Calculated properties

When the (331) facet of cubic Ga2 Ni1 [Fm-3m] (spin polarisation off) is calculated with PBEsol, the work function is 4.57 eV. We ran r²SCAN on the (010) facet of orthorhombic Cd1 Cu2 Ge1 O4 [Pmn21] and found that its work function is 4.50 eV. When the (110) facet of γ-magnesium silver antimonide is calculated with r²SCAN, the work function is 4.16 eV. We ran PBEsol on the (111) facet of tetragonal Al1 Hf1 Zn2 [P4/mmm] and found that its work function is 4.22 eV. When the (130) facet of orthorhombic Be1 Mo1 Si1 [Fdd2] is calculated with PBEsol, the work function is 4.27 eV. We ran r²SCAN on the (131) facet of orthorhombic Al1 B4 Dy1 [Cmmm] and found that its work function is 4.05 eV. When the (14-50) surface of Pb4Bi3 [R-3] is calculated with r²SCAN+rVV10, the work function is 4.07 eV. When the (110) facet of tetragonal C1 Ca4 Nd2 O1 Pb2 [P4/mmm] is calculated with r²SCAN, the work function is 2.07 eV. When the (101) facet of tetragonal Cd1 Ni1 [P4/mmm] (spin polarisation off) is calculated with r²SCAN, the work function is 4.55 eV. When the (10-17) facet of rhombohedral Ni2 Rh3 Y5 [R-3m] is calculated with r²SCAN, the work function is 3.22 eV. We ran r²SCAN on the (112) facet of orthorhombic Hg2 K1 [Imma] and found that its work function is 2.78 eV. We ran r²SCAN on the (11-23) facet of rhombohedral O1 Y3 [R-3c] and found that its work function is 3.19 eV. When the (0001) facet of trigonal Ca9 N2 Sn3 [P-3m1] is calculated with r²SCAN, the work function is 3.74 eV. We ran r²SCAN on the (10-12) surface of Li2Hg [P6222] and found that its work function is 2.94 eV. We ran r²SCAN on the (101) facet of orthorhombic B4 Ca1 Mn1 [Pbam] and found that its work function is 3.74 eV. When the (111) facet of tetragonal La2 Sb1 Te3 [P-4m2] is calculated with r²SCAN+rVV10, the work function is 4.16 eV. We ran r²SCAN on the (110) surface of NaPd4Sn4 [I4/m] and found that its work function is 3.70 eV. When the (113) facet of tetragonal Ru4 Sc3 Sn1 [P4/mmm] is calculated with r²SCAN, the work function is 4.07 eV. When the (011) facet of orthorhombic C2 Ca2 Tc1 [Pnma] is calculated with PBEsol, the work function is 2.00 eV. We ran PBEsol on the (0001) facet of rhombohedral Sb2 Sn7 Te2 [R-3m] and found that its work function is 4.01 eV. We ran r²SCAN on the (210) surface of LuRh2In [Fm-3m] and found that its work function is 3.66 eV. We ran r²SCAN+rVV10 on the (10-13) facet of trigonal Sb2 Te1 [P-3m1] and found that its work function is 4.33 eV. When the (001) facet of tetragonal B1 Ta1 W2 [I41/amd] is calculated with r²SCAN, the work function is 5.07 eV. We ran r²SCAN on the (120) facet of tetragonal C4 O1 Sc1 Ti4 [P42/m] and found that its work function is 3.47 eV. When the (10-10) facet of hexagonal C4 Mo1 Sc2 V1 [P63/mmc] is calculated with PBEsol, the work function is 3.44 eV. When the (201) surface of ZrNb5C5 [C2/m] is calculated with r²SCAN, the work function is 3.34 eV. When the (011) facet of orthorhombic C2 Mo2 Nb1 [Cmcm] is calculated with PBEsol, the work function is 4.21 eV. When the (112) surface of MoTc2Si [P42/mmc] is calculated with r²SCAN, the work function is 4.39 eV. We ran r²SCAN on the (114) facet of orthorhombic Al5 Hf1 Si1 Zr1 [Pmma] and found that its work function is 4.15 eV. We ran r²SCAN+rVV10 on the (0001) facet of trigonal Au1 Bi2 [P-3m1] and found that its work function is 3.99 eV. When the (112) facet of orthorhombic Al3 Fe4 Ga1 [Pmmm] is calculated with r²SCAN, the work function is 4.72 eV. When the (110) facet of cubic Re2 Ta1 Ti1 [Fm-3m] is calculated with r²SCAN, the work function is 4.69 eV.